Simulation summary

HSE06 at r2SCAN's lattice run on m-hafnium oxide, F dopant on an O site, defect charge +1, O site with CN = 3, C1 point symmetry finished: average distance between the defect F atom and 2 neighboring Hf atoms = 2.169 Å